Relaxed structures from a DFT study of these cases:
- cleavage on the (010) plane of HfO2 (Pca21); polar orthorhombic structure, axes b < c < a
- the (010) surface of HfO2 (Pca21); polar orthorhombic structure, axes b < c < a

They can include metastable forms, forms that only their symmetry keeps from distorting, and reference structures, such as a clean host or a free molecule. Many lattices were held, and may come from another functional. Learned potentials proposed many of the starting structures, and made any amorphous part.

The crystal (HfO2), relaxed in r2SCAN with the lattice free:
{"group": "Pca2_1", "cell": {"a": 5.237, "b": 5.026, "c": 5.052}, "sites": [["Hf", "4a", 0.0329, 0.7674, 0.2487], ["O", "4a", 0.1326, 0.5709, 0.6097], ["O", "4a", 0.2336, 0.0394, 0.9986]]}

A slab (16 Hf and 32 O atoms), relaxed in r2SCAN with the first 12 atoms held:
48
Lattice="5.052 0 0 0 5.2371 0 0 0 33" pbc="T T F"
O 4.498 3.313 14.343
O 1.972 4.542 14.343
Hf 1.27 2.791 15.33
Hf 3.796 5.065 15.33
O 2.533 1.223 16.301
O 0.007 1.395 16.301
O 2.533 3.842 16.697
O 0.007 4.014 16.697
Hf 1.27 0.172 17.668
Hf 3.796 2.446 17.668
O 4.498 0.695 18.656
O 1.972 1.924 18.656
O 2.698 0.925 6.533
O 0.12 3.644 6.928
Hf 1.251 0.013 7.568
Hf 3.733 2.313 7.663
O 4.643 0.753 8.53
O 2.029 1.865 8.722
O 2.122 4.426 9.126
O 4.479 3.283 9.433
Hf 1.255 2.748 10.307
Hf 3.812 5.032 10.288
O 2.535 1.179 11.297
O 0.008 1.362 11.268
O 2.528 3.845 11.614
O 0.002 4.02 11.713
Hf 3.791 2.441 12.635
Hf 1.268 0.166 12.652
O 4.498 0.711 13.639
O 1.969 1.94 13.622
O 4.498 3.329 19.359
O 1.969 4.559 19.376
Hf 1.268 2.785 20.347
Hf 3.791 5.06 20.363
O 0.002 1.402 21.285
O 2.528 1.226 21.384
O 2.535 3.798 21.702
O 0.008 3.981 21.731
Hf 1.255 0.13 22.692
Hf 3.812 2.414 22.71
O 4.479 0.665 23.565
O 2.122 1.808 23.872
O 2.029 4.483 24.277
O 4.643 3.372 24.468
Hf 3.733 4.932 25.335
Hf 1.251 2.632 25.431
O 0.12 1.025 26.071
O 2.698 3.544 26.466

A slab (16 Hf and 32 O atoms), relaxed in r2SCAN with the first 12 atoms held:
48
Lattice="5.052 0 0 0 5.2371 0 0 0 33.3" pbc="T T F"
O 2.533 3.842 14.343
O 0.007 4.014 14.343
Hf 1.27 0.172 15.313
Hf 3.796 2.446 15.313
O 4.498 0.695 16.301
O 1.972 1.924 16.301
O 4.498 3.313 17.013
O 1.972 4.542 17.013
Hf 1.27 2.791 18.001
Hf 3.796 5.065 18.001
O 2.533 1.223 18.972
O 0.007 1.395 18.972
O 3.03 3.427 7.035
O 0.504 4.429 7.035
Hf 1.381 2.964 8.025
Hf 3.907 4.892 8.025
O 2.603 1.198 8.848
O 0.077 1.42 8.848
O 0.007 3.919 9.447
O 2.533 3.937 9.447
Hf 1.299 0.229 10.281
Hf 3.825 2.39 10.281
O 4.487 0.678 11.248
O 1.961 1.941 11.248
O 4.451 3.282 12.019
O 1.925 4.574 12.019
Hf 1.259 2.803 12.975
Hf 3.785 5.053 12.975
O 2.532 1.229 13.943
O 0.006 1.39 13.943
O 2.532 3.848 19.372
O 0.006 4.008 19.372
Hf 1.259 0.184 20.34
Hf 3.785 2.434 20.34
O 4.451 0.663 21.296
O 1.925 1.956 21.296
O 4.487 3.296 22.067
O 1.961 4.559 22.067
Hf 1.299 2.847 23.034
Hf 3.825 5.008 23.034
O 0.007 1.3 23.867
O 2.533 1.319 23.867
O 2.603 3.817 24.467
O 0.077 4.039 24.467
Hf 1.381 0.345 25.29
Hf 3.907 2.274 25.29
O 3.03 0.808 26.28
O 0.504 1.81 26.28

A slab (16 Hf and 32 O atoms), relaxed in r2SCAN with the first 12 atoms held:
48
Lattice="5.052 0 0 0 5.2371 0 0 0 33.3" pbc="T T F"
O 2.533 3.842 14.343
O 0.007 4.014 14.343
Hf 1.27 0.172 15.313
Hf 3.796 2.446 15.313
O 4.498 0.695 16.301
O 1.972 1.924 16.301
O 4.498 3.313 17.013
O 1.972 4.542 17.013
Hf 1.27 2.791 18.001
Hf 3.796 5.065 18.001
O 2.533 1.223 18.972
O 0.007 1.395 18.972
O 2.788 0.84 6.705
O 0.281 3.584 6.918
Hf 1.558 2.141 7.597
Hf 4.001 4.842 7.836
O 2.759 3.368 8.583
O 0.122 1.202 8.686
O 2.717 0.762 9.228
O 5.034 3.924 9.549
Hf 3.793 2.368 10.241
Hf 1.179 0.11 10.359
O 1.944 2.033 11.205
O 4.56 0.789 11.337
O 4.458 3.311 12.021
O 2.021 4.537 11.965
Hf 1.25 2.773 12.958
Hf 3.803 5.044 12.992
O 2.524 1.222 13.927
O 0.009 1.392 13.965
O 0.009 4.01 19.349
O 2.524 3.841 19.388
Hf 3.803 2.425 20.322
Hf 1.25 0.155 20.357
O 4.458 0.693 21.293
O 2.021 1.919 21.35
O 4.56 3.408 21.978
O 1.944 4.652 22.11
Hf 1.179 2.728 22.955
Hf 3.793 4.987 23.074
O 5.034 1.305 23.766
O 2.717 3.381 24.087
O 0.122 3.821 24.628
O 2.759 0.749 24.732
Hf 4.001 2.224 25.479
Hf 1.558 4.759 25.718
O 0.281 0.966 26.396
O 2.788 3.459 26.61

A slab (16 Hf and 32 O atoms), relaxed in r2SCAN with the first 12 atoms held:
48
Lattice="5.052 0 0 0 5.2371 0 0 0 31.9" pbc="T T F"
O 2.533 3.842 13.63
O 0.007 4.014 13.63
Hf 1.27 0.172 14.601
Hf 3.796 2.446 14.601
O 4.498 0.695 15.589
O 1.972 1.924 15.589
O 4.498 3.313 16.301
O 1.972 4.542 16.301
Hf 1.27 2.791 17.289
Hf 3.796 5.065 17.289
O 2.533 1.223 18.26
O 0.007 1.395 18.26
O 4.702 3.467 6.297
O 2.176 4.389 6.297
Hf 1.257 2.956 7.306
Hf 3.783 4.9 7.306
O 0.008 1.298 8.121
O 2.534 1.32 8.121
O 0.111 3.911 8.739
O 2.637 3.945 8.739
Hf 1.308 0.232 9.565
Hf 3.834 2.387 9.565
O 4.503 0.674 10.542
O 1.977 1.944 10.542
O 4.455 3.283 11.303
O 1.929 4.573 11.303
Hf 1.261 2.804 12.263
Hf 3.787 5.052 12.263
O 2.533 1.228 13.231
O 0.007 1.391 13.231
O 2.533 3.846 18.659
O 0.007 4.009 18.659
Hf 1.261 0.185 19.627
Hf 3.787 2.433 19.627
O 4.455 0.664 20.587
O 1.929 1.954 20.587
O 4.503 3.293 21.348
O 1.977 4.563 21.348
Hf 1.308 2.85 22.325
Hf 3.834 5.005 22.325
O 0.111 1.292 23.151
O 2.637 1.326 23.151
O 0.008 3.917 23.769
O 2.534 3.939 23.769
Hf 1.257 0.337 24.584
Hf 3.783 2.281 24.584
O 4.702 0.848 25.593
O 2.176 1.77 25.593

A slab (16 Hf and 32 O atoms), relaxed in r2SCAN with the first 12 atoms held:
48
Lattice="5.052 0 0 0 5.2371 0 0 0 33" pbc="T T F"
O 4.498 3.313 14.343
O 1.972 4.542 14.343
Hf 1.27 2.791 15.33
Hf 3.796 5.065 15.33
O 2.533 1.223 16.301
O 0.007 1.395 16.301
O 2.533 3.842 16.697
O 0.007 4.014 16.697
Hf 1.27 0.172 17.668
Hf 3.796 2.446 17.668
O 4.498 0.695 18.656
O 1.972 1.924 18.656
O 2.47 0.376 6.413
O 4.985 3.138 6.631
Hf 3.701 1.651 7.306
Hf 1.209 4.399 7.507
O 2.515 2.988 8.163
O 0.109 0.732 8.396
O 2.672 0.532 8.978
O 0.317 3.566 9.311
Hf 1.597 2.043 9.887
Hf 4.08 4.863 10.221
O 2.791 3.333 10.918
O 0.087 1.287 11.127
O 2.663 0.784 11.481
O 5.041 3.985 11.897
Hf 3.803 2.4 12.564
Hf 1.177 0.165 12.733
O 1.962 2.02 13.572
O 4.515 0.785 13.678
O 4.515 3.404 19.321
O 1.962 4.639 19.427
Hf 1.177 2.783 20.266
Hf 3.803 5.019 20.434
O 5.041 1.366 21.102
O 2.663 3.403 21.518
O 0.087 3.905 21.871
O 2.791 0.714 22.08
Hf 4.08 2.245 22.778
Hf 1.597 4.661 23.111
O 0.317 0.947 23.687
O 2.672 3.15 24.021
O 0.109 3.35 24.602
O 2.515 0.369 24.835
Hf 1.209 1.781 25.491
Hf 3.701 4.269 25.693
O 4.985 0.52 26.368
O 2.47 2.995 26.586

The crystal (HfO2), relaxed in PBEsol with the lattice free:
{"group": "Pca2_1", "cell": {"a": 5.225, "b": 5.017, "c": 5.039}, "sites": [["Hf", "4a", 0.0332, 0.2678, 0.2477], ["O", "4a", 0.1319, 0.0722, 0.6103], ["O", "4a", 0.2349, 0.5406, 0.9991]]}

A slab (32 Hf and 64 O atoms), relaxed in r2SCAN with the first 24 atoms held:
96
Lattice="0 5.2371 0 -10.104 0 0 0 0 31.9" pbc="T T F"
O -7.571 3.842 13.63
O -2.519 3.842 13.63
O -10.097 4.014 13.63
O -5.045 4.014 13.63
Hf -8.834 0.172 14.601
Hf -3.782 0.172 14.601
Hf -6.308 2.446 14.601
Hf -1.256 2.446 14.601
O -5.606 0.695 15.589
O -0.554 0.695 15.589
O -8.132 1.924 15.589
O -3.08 1.924 15.589
O -5.606 3.313 16.301
O -0.554 3.313 16.301
O -8.132 4.542 16.301
O -3.08 4.542 16.301
Hf -8.834 2.791 17.289
Hf -3.782 2.791 17.289
Hf -6.308 5.065 17.289
Hf -1.256 5.065 17.289
O -7.571 1.223 18.26
O -2.519 1.223 18.26
O -10.097 1.395 18.26
O -5.045 1.395 18.26
O -7.074 3.427 6.322
O -2.022 3.427 6.322
O -9.6 4.429 6.322
O -4.548 4.429 6.322
Hf -8.723 2.964 7.313
Hf -3.671 2.964 7.313
Hf -6.197 4.892 7.313
Hf -1.145 4.892 7.313
O -7.501 1.198 8.135
O -2.449 1.198 8.135
O -10.027 1.42 8.135
O -4.975 1.42 8.135
O -10.097 3.919 8.735
O -7.571 3.937 8.735
O -5.045 3.919 8.735
O -2.519 3.937 8.735
Hf -8.805 0.229 9.568
Hf -3.753 0.229 9.568
Hf -6.279 2.39 9.568
Hf -1.227 2.39 9.568
O -5.617 0.678 10.535
O -0.565 0.678 10.535
O -8.143 1.941 10.535
O -3.091 1.941 10.535
O -5.653 3.282 11.307
O -0.601 3.282 11.307
O -8.179 4.574 11.307
O -3.127 4.574 11.307
Hf -8.845 2.803 12.262
Hf -3.793 2.803 12.262
Hf -6.319 5.053 12.262
Hf -1.267 5.053 12.262
O -7.572 1.229 13.23
O -2.52 1.229 13.23
O -10.098 1.39 13.23
O -5.046 1.39 13.23
O -7.572 3.848 18.66
O -2.52 3.848 18.66
O -10.098 4.008 18.66
O -5.046 4.008 18.66
Hf -8.845 0.184 19.628
Hf -3.793 0.184 19.628
Hf -6.319 2.434 19.628
Hf -1.267 2.434 19.628
O -5.653 0.663 20.583
O -0.601 0.663 20.583
O -8.179 1.956 20.583
O -3.127 1.956 20.583
O -5.617 3.296 21.355
O -0.565 3.296 21.355
O -8.143 4.559 21.355
O -3.091 4.559 21.355
Hf -8.805 2.847 22.322
Hf -3.753 2.847 22.322
Hf -6.279 5.008 22.322
Hf -1.227 5.008 22.322
O -10.097 1.3 23.155
O -7.571 1.319 23.155
O -5.045 1.3 23.155
O -2.519 1.319 23.155
O -7.501 3.817 23.754
O -2.449 3.817 23.754
O -10.027 4.039 23.754
O -4.975 4.039 23.754
Hf -8.723 0.345 24.577
Hf -3.671 0.345 24.577
Hf -6.197 2.274 24.577
Hf -1.145 2.274 24.577
O -7.074 0.808 25.568
O -2.022 0.808 25.568
O -9.6 1.81 25.568
O -4.548 1.81 25.568

A slab (32 Hf and 64 O atoms), relaxed in r2SCAN with the first 24 atoms held:
96
Lattice="0 5.2371 0 -10.104 0 0 0 0 33.3" pbc="T T F"
O -7.571 3.842 14.342
O -2.519 3.842 14.342
O -10.097 4.014 14.342
O -5.045 4.014 14.342
Hf -8.834 0.172 15.313
Hf -3.782 0.172 15.313
Hf -6.308 2.446 15.313
Hf -1.256 2.446 15.313
O -5.606 0.695 16.301
O -0.554 0.695 16.301
O -8.132 1.924 16.301
O -3.08 1.924 16.301
O -5.606 3.313 17.013
O -0.554 3.313 17.013
O -8.132 4.542 17.013
O -3.08 4.542 17.013
Hf -8.834 2.791 18.001
Hf -3.782 2.791 18.001
Hf -6.308 5.065 18.001
Hf -1.256 5.065 18.001
O -7.571 1.223 18.972
O -2.519 1.223 18.972
O -10.097 1.395 18.972
O -5.045 1.395 18.972
O -2.096 0.715 6.619
O -4.954 0.753 6.687
O -9.963 3.76 6.833
O -7.157 3.669 7.013
Hf -3.442 1.672 7.621
Hf -1.115 4.82 7.884
Hf -6.193 5.116 7.91
Hf -8.701 2.924 8.062
O -2.304 3.206 8.466
O -10.072 1.276 8.778
O -7.495 1.275 8.779
O -4.917 1.475 9.127
O -2.525 0.62 9.187
O -5.012 4.059 9.206
O -10.054 3.87 9.479
O -7.56 4.005 9.475
Hf -1.302 2.304 10.197
Hf -6.235 2.561 10.232
Hf -8.799 0.229 10.285
Hf -4.062 0.104 10.499
O -8.118 1.984 11.211
O -0.49 0.713 11.269
O -3.091 1.954 11.257
O -5.729 0.865 11.4
O -5.442 3.532 11.852
O -0.608 3.266 11.978
O -2.978 4.528 11.973
O -8.175 4.585 12.045
Hf -8.884 2.793 12.917
Hf -3.736 2.796 12.98
Hf -1.214 5.049 12.951
Hf -6.359 5.079 13.044
O -2.514 1.212 13.937
O -5.043 1.419 13.944
O -7.58 1.251 13.953
O -10.093 1.394 13.955
O -2.514 3.83 19.377
O -7.58 3.869 19.362
O -10.093 4.013 19.359
O -5.043 4.038 19.37
Hf -3.736 0.177 20.334
Hf -6.359 2.46 20.27
Hf -8.884 0.174 20.397
Hf -1.214 2.431 20.363
O -0.608 0.647 21.336
O -2.978 1.909 21.341
O -8.175 1.966 21.269
O -5.442 0.914 21.462
O -5.729 3.484 21.915
O -0.49 3.331 22.046
O -8.118 4.602 22.103
O -3.091 4.572 22.057
Hf -4.062 2.723 22.816
Hf -8.799 2.847 23.029
Hf -1.302 4.922 23.117
Hf -6.235 5.18 23.082
O -10.054 1.251 23.836
O -7.56 1.386 23.839
O -5.012 1.441 24.108
O -2.525 3.239 24.127
O -4.917 4.093 24.188
O -10.072 3.895 24.537
O -7.495 3.893 24.536
O -2.304 0.588 24.848
Hf -8.701 0.305 25.252
Hf -1.115 2.201 25.431
Hf -6.193 2.497 25.404
Hf -3.442 4.291 25.694
O -7.157 1.05 26.301
O -9.963 1.142 26.481
O -4.954 3.371 26.627
O -2.096 3.334 26.695

A slab (32 Hf and 64 O atoms), relaxed in r2SCAN with the first 24 atoms held:
96
Lattice="0 5.2371 0 -10.104 0 0 0 0 31.9" pbc="T T F"
O -7.571 3.842 13.63
O -2.519 3.842 13.63
O -10.097 4.014 13.63
O -5.045 4.014 13.63
Hf -8.834 0.172 14.601
Hf -3.782 0.172 14.601
Hf -6.308 2.446 14.601
Hf -1.256 2.446 14.601
O -5.606 0.695 15.589
O -0.554 0.695 15.589
O -8.132 1.924 15.589
O -3.08 1.924 15.589
O -5.606 3.313 16.301
O -0.554 3.313 16.301
O -8.132 4.542 16.301
O -3.08 4.542 16.301
Hf -8.834 2.791 17.289
Hf -3.782 2.791 17.289
Hf -6.308 5.065 17.289
Hf -1.256 5.065 17.289
O -7.571 1.223 18.26
O -2.519 1.223 18.26
O -10.097 1.395 18.26
O -5.045 1.395 18.26
O -2.426 1.222 6.04
O -7.47 3.797 6.166
O -4.648 3.836 6.214
O -0.173 3.908 6.211
Hf -3.602 2.429 7.1
Hf -1.3 5.231 7.134
Hf -6.138 4.723 7.25
Hf -8.882 3.004 7.303
O -4.995 1.211 8.001
O -0.016 1.394 8.023
O -7.544 1.213 8.098
O -2.413 3.714 8.179
O -2.464 1.039 8.538
O -4.987 3.774 8.737
O -7.502 3.91 8.688
O -10.029 3.956 8.784
Hf -8.791 0.213 9.545
Hf -6.288 2.359 9.541
Hf -3.839 0.069 9.622
Hf -1.28 2.443 9.59
O -5.618 0.656 10.524
O -8.11 1.946 10.535
O -0.491 0.752 10.559
O -3.147 1.952 10.589
O -3.006 4.501 11.224
O -5.65 3.283 11.303
O -0.588 3.298 11.321
O -8.167 4.569 11.291
Hf -8.841 2.792 12.243
Hf -3.794 2.772 12.288
Hf -6.337 5.033 12.267
Hf -1.221 5.07 12.252
O -7.573 1.226 13.232
O -2.519 1.21 13.229
O -10.091 1.397 13.242
O -5.05 1.376 13.228
O -2.513 3.84 18.648
O -7.575 3.861 18.661
O -10.099 4.011 18.658
O -5.045 4.027 18.66
Hf -8.863 0.204 19.623
Hf -3.747 0.167 19.638
Hf -1.263 2.445 19.647
Hf -6.321 2.465 19.602
O -0.59 0.668 20.599
O -3.114 1.939 20.569
O -8.177 1.955 20.587
O -5.532 0.736 20.666
O -5.673 3.286 21.3
O -3.018 4.485 21.331
O -0.532 3.292 21.355
O -8.144 4.582 21.366
Hf -3.806 2.794 22.3
Hf -8.815 2.878 22.349
Hf -1.213 5.024 22.345
Hf -6.365 5.169 22.268
O -2.452 1.281 23.106
O -10.028 1.327 23.202
O -7.514 1.463 23.153
O -4.991 4.196 23.353
O -4.94 1.521 23.71
O -10.07 4.025 23.792
O -2.543 3.844 23.867
O -7.521 4.027 23.889
Hf -8.665 0.514 24.64
Hf -1.305 2.233 24.587
Hf -3.827 0.006 24.756
Hf -6.129 2.807 24.79
O -2.7 1.329 25.679
O -9.997 1.441 25.724
O -7.174 1.4 25.677
O -4.953 4.014 25.85
